crystal & space group & case & method & remark & result \\
\hline
H_Al in NiAl(110) (Al/Ni-terminated, site depth 4.2 Å) & - & H sits at the side of the vacancy, whose formation is included & BEEF-vdW on rescaled rev-vdW-DF2 geometries & the same calculation in rev-vdW-DF2 missed its lab check on pure metals & substitution energy (H taken from gaseous ½ H2, Al returned to solid Al) 2.75 eV \\
hcp Ru & P63/mmc & Ga migration by the vacancy mechanism, path: the lowest for long-range travel, on Ru's site, paired with a vacancy of Ru & DFT (r2SCAN) & a rival form or path lies close; the same calculation in PBEsol missed its lab check & lowest principal value of the elastic dipole difference, saddle point minus orientation-averaged ground state (positive = expansive) -0.9 eV; intermediate principal value of the saddle-point elastic dipole tensor relative to the orientation-averaged ground state (positive = expansive) 3.8 eV; largest principal value of the saddle-point elastic dipole tensor relative to the orientationally averaged ground-state dipole tensor (positive for lattice expansion) 10.4 eV \\
CCHCO adsorbed on Ir(111) precovered with 4.8 CH3C per nm² & - & 1.03 nm² cell & RPBE//rev-vdW-DF2 & the same calculation in rev-vdW-DF2 missed its lab check on clean surfaces & formation energy referenced to gas-phase CH$_{4}$, H$_{2}$O and H$_{2}$ 5.18 eV; ΔΔE_ads vs. clean surface (positive = weaker binding) 0.53 eV \\
InGaZnO4 & P2/m & Mn on Ga's site, with its cations ordered, net spin 3 μB at charge +1 and 4 μB at charge 0 & hybrid DFT (HSE06) & such barriers missed their lab check, and real ones can be far lower & classical barrier for electron capture at charge state +1 (configuration-coordinate diagram) 0.06 eV; activation barrier for capture of an electron at charge +1, Marcus model 0.11 eV; classical thermal barrier for hole capture from the 1D configuration-coordinate model, starting charge state 0 0.00 eV; E$_{b}$ (Marcus), hole capture, q = 0 0.01 eV \\
gas-phase dissociative electron attachment e⁻ + AuMe(CNMe) → AuMe + CNMe⁻ (as loosely held pieces) & - & CNMe: methyl isocyanide & PBE0-D3(BJ)//ωB97X-D3(BJ) & not checked against measurements & thermochemical reaction threshold ΔE(0 K) 2.25 eV \\
stack of monoclinic HfO2(001) between TiN(111) electrodes & - & interface 1 & DFT (r2SCAN) & one small model of the interface; the same calculation in HSE06 failed its lab check on electron barriers & E$_{F}$ − E$_{VBM}$ of the oxide 4.09 eV \\
hexagonal GaN & - & $\mathrm{Na_{Ga}}$ center, charge +1, spin 3/2, about C3v symmetry, nucleus: Ga with 4 N at 1.94 to 2.01 Å, 4.95 Å from the atom with the most spin & hybrid DFT (HSE06) & the isotropic part lacks core polarization & principal value of A(⁶⁹Ga) closest to zero -2.76 MHz; gallium-69 hyperfine parameter along the principal axis of second-strongest coupling -3.23 MHz; largest-magnitude principal value of the ⁶⁹Ga hyperfine tensor -3.23 MHz \\
fcc Cu & - & $\mathrm{V_{Cu}}$-mediated $\mathrm{Mn_{Cu}}$ diffusion, path: the lowest for long-range travel & DFT (r2SCAN) & - & activation energy for migration 0.75 eV \\
Y$_{3}$WB$_{7}$ & Cmcm, orthorhombic & r2SCAN structure, axes a < c < b & HSE06 + Boltzmann transport with a constant relaxation time & the same calculation in r2SCAN missed its lab check on Hall coefficients for a constant mean free path & ordinary Hall coefficient for B ∥ a and ω$_{cτ}$ ≪ 1 at 295 K (R$_{H}$ < 0 for electrons) -52.5 ×10⁻¹⁰ m³/C; ordinary low-field Hall coefficient R$_{H}$ for B ∥ b at 295 K (negative for electrons) -90.0 ×10⁻¹⁰ m³/C; low-field ordinary R$_{H}$ (295 K, H ∥ c) -8.37 ×10⁻¹⁰ m³/C; direction-averaged ordinary low-field Hall coefficient R$_{H}$ at 295 K (negative for electrons) -50.3 ×10⁻¹⁰ m³/C \\
Ni2Si & Pnma & interstitial Ni, Ni-Ni dumbbell on Ni's site, oriented about ⟨001⟩ & r2SCAN + dilute-defect thermodynamics & not checked against measurements & Arrhenius formation energy at 300 °C at exact stoichiometry 3.33 eV; apparent activation energy of defect formation at 300 °C for a 0.2 at.% Ni excess 3.04 eV; apparent activation energy of defect formation at 300 °C for a 0.2 at.% Si excess 4.20 eV \\
N_O defect in a-In-Ga-Zn-O with a cation ratio of In:Ga:Zn = 2:3:1 & - & charge +1, as N bonded to an O, with O bonded to Zn at 1.94 Å, In at 2.20 Å, In at 2.51 Å, and N bonded to Ga at 1.94 Å, In at 2.08 Å, In at 2.32 Å & DFT (r2SCAN) & a learned potential made the glass & d_O-N 1.563 angstrom; largest harmonic vibrational wavenumber with only the defect atoms free to move 756 cm-1; net atomic charge of that O from Bader analysis -0.89 e; net atomic charge of that N from Bader analysis -0.94 e \\
4H-SiC & P6$_{3}$mc, hexagonal & $\mathrm{Mo_{Si}}$ center, 4H polytype, quasi-cubic (k) Si site, charge +2 & hybrid DFT (HSE06) & from a small supercell, whose images affect the defect strongly & separation between the molybdenum atom and each of its 3 nearest carbon atoms 1.94 angstrom; Mo–C stretching force constant for the 3 nearest C neighbors 16.6 eV/Å²; Mo–C distance (4th nearest C atom) 1.95 angstrom; Mo–C stretching force constant for the 4th nearest C atom 15.7 eV/Å² \\
W(110) (clean surface) & - & Cl atom (in Cl3Mo; bonded to Mo, and to 2 W of the surface) of the adsorbed product of the step MoCl4* → MoCl3* + Cl* (earlier: MoCl5 dissociates at its bond to Cl), coverage 0.88 per nm² & RPBE ΔSCF on r2SCAN+rVV10 geometries & not checked against measurements; the product may have lower forms & Cl 2p3/2 core-electron binding energy shift (ΔCEBE) relative to Cl bound to H in an isolated HCl molecule once the adsorbate-free substrate's work function is added -3.82 eV \\
a free-standing (010) film of 6 cation layers cut from polar orthorhombic (Pca21) HfO2 & - & polar axis c, with 2 HCl taken up on each face per 26 Å² cell & r2SCAN+rVV10 & the same calculation in HSE06 missed its lab check; sensitive to the arrangement of H; the k-mesh can miss a band edge & ionization energy (IE) from the bulk VBM to the mean vacuum level of the two faces 8.76 eV \\
gas-phase silylation reaction HfCl$_{4}$ + SiH$_{4}$ → Hf(SiH$_{3}$)Cl$_{3}$ + HCl & - & - & ωB97M-V//ωB97X-D3(BJ) & not checked against measurements & singlet TS enthalpy relative to isolated reactants (T = 298 K) 203.3 kJ mol⁻¹ \\
gas-phase reaction Ca(dmap)2 + H2O → Ca(OH)(dmap) + Hdmap & - & dmap: 1-dimethylamino-2-propoxo & PBE0-D3(BJ) & not checked against measurements; the saddle lies below the separated products; the reactants first form a complex; the barrier from the reactants' complex may be much higher & Δ‡H (one step, 298 K, from separated reactants) -97.0 kJ mol⁻¹; single-step activation entropy from isolated reactants at T = 298 K, p = 1 bar -165 J/(mol K) \\
dissociative (e,2e) ionization of gas-phase Co(CO)$_{2}$ to CO⁺ and neutral Co(CO) & - & - & r2SCAN-D4//ωB97X-D3(BJ) & not checked against measurements; the double hybrid and the other functionals disagree & thermochemical reaction threshold ΔE(0 K) 15.88 eV \\
Li$_{7}$Pb$_{2}$ & P$\bar{3}$m1, trigonal & r2SCAN structure & r2SCAN + SOC & - & ⟨v$_{F}$⟩ 6.18 ×10⁵ m/s \\
Ta3Sn & Pm-3n & - & r2SCAN + Boltzmann transport with electron-phonon scattering & this method missed its lab check on Hall coefficients for a constant mean free path; the mean free path is too short for Boltzmann transport to be reliable & initial slope dρ_H/dB of the ordinary Hall resistivity at 295 K (negative if electron-like) 4.79 ×10⁻¹⁰ m³/C; 295 K carrier Hall mobility (phonon scattering only) 2.4 cm² V⁻¹ s⁻¹ \\
HfCuGa & P6$_{3}$/mmc, hexagonal & r2SCAN structure & LAK + Boltzmann transport with a constant mean free path & not checked against measurements; the lattice has imaginary phonons at 295 K in one or more functionals & transverse orbital magnetoresistance ratio averaged over three axes for field times mean free path of 100 T nm 1.8 %; transverse orbital magnetoresistance ratio averaged over three axes for field times mean free path of 1000 T nm 37 %; orbital contribution to the longitudinal magnetoresistance at Bλ = 100 T nm, averaged over x, y and z 1.0 %; orbital contribution to the longitudinal magnetoresistance at Bλ = 1000 T nm, averaged over x, y and z 17 % \\
wurtzite AlN & P6$_{3}$mc, hexagonal & $\mathrm{Ru_{Al}}$ center & DD-RSH-CAM & - & maximum stable charge state 3 e; lowest stable defect charge state -2 e \\
(3 1 0)-oriented CoSi$_{2}$ surface & Fm$\bar{3}$m, cubic & - & RPBE//rev-vdW-DF2 & not checked against measurements & E$_{surf}$ 1.90 J/m^2 \\
layered hexagonal (held flat) AlN with Sc on 25% of the cation sites & - & clamped to the wurtzite phase's (0001) plane at -3% biaxial strain, one quasi-random Al36Sc12N48 cell & DFT (PBEsol) & not checked against measurements & total energy relative to the wurtzite-structure film 482.7 meV per formula unit \\
an isolated pair of neutral Al and Rb atoms & - & lowest electronic state found, the interaction energy over the bare nuclei's repulsion & scalar-relativistic r2SCAN & not checked against measurements & screening function at r = 0.2 Å 0.263; screening function at r = 0.25 Å 0.205; screening function at r = 0.3 Å 0.160; screening function at r = 0.35 Å 0.128; screening function at r = 0.4 Å 0.104; screening function at r = 0.45 Å 0.0867 \\